Simulation summary

amorphous InGaZnO4, In atom (bonded to 5 O; to 4 O without the defect; 2.63 Å from the defect) at interstitial H (charge -1; as H on metal; nearest metals Zn at 1.8 Å, In at 1.8 Å, In at 2.6 Å, In at 3.2 Å and Ga at 3.3 Å) | LAK on r²SCAN geometries (remark: such values missed their lab check, which had only other elements; a learned potential made the glass; usually not the lowest form at this charge; includes a lasting rearrangement of the glass) | indium-115 quadrupolar coupling C_Q -260 MHz
the reaction SiH2CH2CHCH2* → SiHCH2CHCH2* + H* on Co/Si-terminated CoSi(100) | harmonic transition-state theory on rev-vdW-DF2 (remark: this method missed its lab check on barriers) | lg(k_fwd/s⁻¹) at 200 °C 10.9 | lg(k_fwd/s⁻¹) at 300 °C 11.4 | lg(k_fwd/s⁻¹) at 400 °C 11.7
an isolated pair of neutral Mg and Cd atoms, lowest electronic state found, relative to the separate atoms | scalar-relativistic r²SCAN (remark: not checked against measurements) | interaction potential at an internuclear distance of 0.5 Å 1108.7 eV | interaction potential at an internuclear distance of 0.6 Å 632.2 eV | interaction potential at an internuclear distance of 0.7 Å 386.4 eV | interaction potential at an internuclear distance of 0.8 Å 248.3 eV | interaction potential at an internuclear distance of 0.9 Å 160.7 eV | interaction potential at an internuclear distance of 1 Å 102.8 eV
ZnF2(110), reaction Zn* + 2 F* + HNMe2(g) → Zn vacancy + ZnF(NMe2)(g) + HF(g) at a top Zn atom (originally bonded to 5 F), 1.65 nm² cell | ωB97M-V//r²SCAN+rVV10 (remark: r2SCAN+rVV10 missed its lab check on which materials etch) | overall reaction energy per removed atom 4.44 eV
single Cr atom on freestanding pristine monolayer 1T-PtS2 | rev-vdW-DF2 on r²SCAN+rVV10 geometries (remark: not checked against measurements; a trap on the path costs more to leave; assumes that the spin changes freely) | out-of-plane migration barrier through the layer from the landing site 1.05 eV
N migration at Mo(110) (toward the bulk), 1.8 N/nm², most stable surface site → most stable subsurface site within the top 2.15 Å | RPBE + harmonic transition-state theory on rescaled rev-vdW-DF2 geometries and vibrations | log10 k (k in s⁻¹) at 200 °C -9.6 | log10 k (k in s⁻¹) at 300 °C -5.7 | log10 k (k in s⁻¹) at 400 °C -2.9
amorphous In-Ga-Zn-O (In:Ga:Zn = 1:1:4), O atom (bonded to 1 In and 3 Zn at 1.96 to 2.19 Å), pristine structure from quench run 3 | LAK on r²SCAN geometries (remark: such values missed their lab check; a learned potential made the glass) | ¹⁷O QCC (C_Q) -2.71 MHz
2-atom Mo cluster on TiN(111) capped by 1 ML NH occupying the N sites of the following layer, energetically preferred flat adsorption geometry | r²SCAN+rVV10 (remark: an idealized termination) | minimum Mo-Mo interatomic distance in the cluster 2.46 Å | minimum distance to surface N atoms 1.96 Å | Bader net charge on the supported cluster (positive = electron-deficient) 1.63 e | net spin magnetisation of the cluster by Hirshfeld partitioning 0.8 μ_B | cluster adhesion energy referenced to the unrelaxed gas-phase cluster in its supported shape (positive means bound) 3.65 eV
solid W(C4H6F3O)4O (C4H6F3O has SMILES CC(C)([O-])C(F)(F)F), molecular crystal, space group C2/c, 2 formula units per primitive cell | rev-vdW-DF2 | mean W-O bond length 1.873 Å | shortest intermolecular F···F distance 2.71 Å | shortest intermolecular oxygen–hydrogen contact distance 2.56 Å | shortest intermolecular fluorine–carbon contact distance 3.11 Å | shortest intermolecular tungsten–oxygen contact distance 4.21 Å
Ni3Si (#221), Si interstitial (Si_{i}), Si interstitial in a split configuration with the Ni atom at a Ni site, Si-Ni axis ≈ ⟨100⟩ | r²SCAN + dilute-defect thermodynamics with r²SCAN vibrations (remark: not checked against measurements; uses lower magnetic states in which it wasn't relaxed) | log10 of the equilibrium defect concentration per lattice site at 400 °C in the stoichiometric crystal -28.5 | log10 ceq (per lattice site) at 400 °C, Ni-rich by 0.2 at.% -31.7 | log10 ceq (per lattice site) at 400 °C, Si-rich by 0.2 at.% -25.2
aqueous equilibrium [MnCl3(H2O)2]⁻ + Cl⁻ ⇌ [MnCl4]²⁻ + 2 H2O | PBE0-D3(BJ)/SMD//B3LYP-D4 with 12 explicit outer waters (remark: the same calculation in ωB97M-V/SMD missed its lab check; the method's mean absolute error on like measurements is 2.2 log units) | log₁₀ K_bind (25 °C) -2.6
the aqueous cleavage of the Si-O bond of Si(CH3)3-OSiH3 (a cluster model of a low-k organosilicate) by water (helped by H2SO4), 3 further explicit waters, etchant at 1 mol/L, its parts already together, an alternative to the lowest path found, direct path with no adduct | r²SCAN-D4/SMD//B3LYP-D4 (remark: this method missed its lab check) | Δ‡G at 25 °C (greatest increase from the reactants or any preceding local minimum) 99.3 kJ mol⁻¹
one Rh atom on free-standing pristine monolayer h-BN, at 4% biaxial tension | rev-vdW-DF2 on r²SCAN+rVV10 geometries (remark: not checked against measurements) | out-of-plane migration barrier through the layer from the landing site 4.82 eV
amorphous Al2O3 capacitor with Mo(110) electrodes and 6.2 excess O atoms per nm², Al atom (bonded to 4 O at 1.77 to 1.79 Å; 3.2 Å into the amorphous Al2O3 from the electrode's outer plane) in a stack | r2SCAN (remark: one small model of the interface; the stack has a lower, rebuilt form) | net atomic charge of Al from Bader analysis of the ground state 2.58 e | increase in electron population on the core-hole atom from states within about 1 eV of the Fermi energy 0.02
(2 2 1)-oriented NiSi2 surface, fluorite structure, unreconstructed, terrace ending in a whole Si-Ni-Si layer, vicinal to (111), third lowest-energy edge termination in PBEsol at midway chemical potentials, whose least coordinated atom is Si with 4 neighbours, with 1 more Si atom per period than the crystal and its terraces would have | LDA on rescaled PBEsol geometries (remark: not checked against measurements) | specific surface energy (chemical potentials midway between the pure elements' limits) 1.61 J m-2
Cu2O(100) with 5.6 bridging OH per nm² (a model of copper's native oxide), reaction O-H* + Ru(PhEt)(Et-chd) → O-Ru(Et-chd)(PhEt·H)* (Ru(PhEt)(Et-chd) = (1-ethyl-1,4-cyclohexadiene)(ethylbenzene)ruthenium), 1.43 nm² cell | optB88-vdW//r²SCAN+rVV10 (remark: not checked against measurements) | final-state energy with products adsorbed, relative to reactants at infinite separation -0.28 eV
second intermediate in the aqueous cleavage of the Si-N bond of Si(NH2)3-NHSiH3 (a cluster model of silicon nitride) by acetic acid, 3 further explicit waters, etchant at 1 mol/L, associative path; at this point: adduct | B3LYP-D4/C-PCM | Si–N distance to the leaving group 1.762 Å | d(Si–O) of the new bond 1.659 Å | angle of the new bond relative to the bond to the leaving group 114 °
α-cristobalite SiO2(101) surface with a single-silanol density of 4.9 nm⁻², aniline adsorbed, supercell area of 1.63 nm² | r²SCAN+rVV10 | change in the cell's dipole moment on adsorption (positive if its positive end points outward) 0.36 e Å | ZPE correction to E_ads 0.05 eV | entropy change on adsorption (harmonic approximation, 250 °C, 1 bar) -177 J/(mol K)
cubic diamond (C), defect pair of a substitutional Al atom and a substitutional B atom (Al_{C}–B_{C}), charge 0, C3v symmetry, local vibrational mode: the only one, 2-fold degenerate | r2SCAN | fraction of the mode's kinetic energy localized on the defect's B atom 0.27 | mode KE fraction on one C at 1.52 Å from defect B (max. of 3 values) 0.14 | mode KE fraction on one C at 1.52 Å from defect B (2nd highest of 3 values) 0.14 | fraction of the mode's kinetic energy on a C atom 1.52 Å from the defect's B atom (3rd largest fraction among 3 such atoms) 0.14
Nb(110) with 0.8 Br per nm² on its terrace, etch step *Nb + *Br → NbBr(g) (the Nb is an adatom, and takes Br from the terrace), 1.23 nm² cell | rev-vdW-DF2//r²SCAN+rVV10 (remark: not checked against measurements; its electronic state is in doubt; the open-shell product is less sure; the saddle may be that of another motion) | maximum energy climb along the path through desorption, from any state to a later one 6.14 eV
gas-phase dissociation TaF4(NHMe) → TaF3(NHMe) + F | ωB97M-V//ωB97X-D3(BJ) (remark: not checked against measurements) | bond dissociation energy at 0 K 6.26 eV
gas-phase dissociation ZnEtF → ZnEt + F | PBE0-D3(BJ)//ωB97X-D3(BJ) (remark: not checked against measurements) | bond dissociation energy at 0 K 5.31 eV
gaseous GeF4(PMe3), name: tetrafluoro(trimethylphosphine)germanium | ωB97X-D3(BJ) | Hirshfeld charge of the germanium atom 0.55 e | lowest Hirshfeld (stockholder) charge at any one fluorine centre -0.26 e | maximum F partial atomic charge (Hirshfeld) -0.25 e | Hirshfeld charge on the trimethylphosphine ligand 0.46 e
Rh (#225), interstitial H (H_{i}), H at its preferred site, with 6 Rh in its coordination shell | r2SCAN | smallest ħω of the three localized H modes in a rigid host lattice 81 meV | second-lowest of the three local vibrational mode energies of H (host atoms fixed) 81 meV | highest vibrational mode energy ħω of H (host atoms fixed) 81 meV